First-principles data

crystal	case	functional	remark	electric quadrupole coupling constant C_Q of the O-17 nucleus [MHz]
amorphous InGaZnO4 with a low mass density of 5.53 g cm⁻³	O atom (bonded to 1 In, 1 Ga and 2 Zn at 1.91 to 2.24 Å), non-defective cell, melt-quench realization 2	HSE06 on r2SCAN geometries	such values missed their lab check; a learned potential made the glass	-2.02